r2SCAN predicts that a neutral Sr vacancy defect (site 3 of 3) in Fe4CaSr3O12 [Amm2, no. 38] (periodic cell with 40 atoms) has a density of electronic states g(E) within roughly 0.4 eV on either side of the Fermi level of 0.204 states/eV per atom, a spin polarization near the Fermi level of -5.58 % and a maximum atom-resolved spin moment of 3.172 Bohr magnetons.
BEEF-vdW predicts that Mo3Ti2S5Se5 [Cm] has a density of electronic states g(E) within roughly 0.4 eV on either side of the Fermi level of 0.407 states/eV per atom.
PET-MAD-S 1.6 (machine-learned potential) predicts that AgSn2As3 [Cc] has a ΔEf of 0.0 eV atom⁻¹.
r2SCAN gives Zr2Sc2Se3S3 [Pm, no. 6] a density of electronic states g(E) within roughly 0.4 eV on either side of the Fermi level of 0.270 states/eV per atom, a G_Hill of 37.58 GPa, an E_Hill of 89.41 GPa, a ΔE_mix vs. P-6c2 ScZrSe3 and P-6c2 ScZrS3 of 3.701 meV/atom, an isotropic Poisson ratio (VRH) of 0.190 and a longitudinal sound speed in the polycrystalline material of 4.754 km/s.
r2SCAN gives a neutral Sn-on-Zn antisite defect in SnZn2Si2O8 [C2/m, no. 12] (periodic cell with 26 atoms) a mean outward displacement of first-shell atoms from the defect site of 0.162 Å and a maximum host-atom displacement Δr_max of 0.427 Å.
HSE06 gives a Pd atom occupying an Ir lattice site (next to 8 Ir and 4 Ru) in Ir3Ru [P4/mmm, no. 123] (on 1 of 24 sublattice sites) a density of electronic states g(E) within roughly 0.4 eV on either side of the Fermi level of 0.717 states/eV per atom.
HSE06 predicts that Ca4GeTe5 [I4, no. 79] (remark: doubtful: two programs disagree under PBEsol) has an index of refraction n for 589 nm light of 3.024.
optB88-vdW gives the CuPdZrMg (110) surface [F-43m, no. 216] (13.6 Å thick film) a work function φ of 3.9 eV.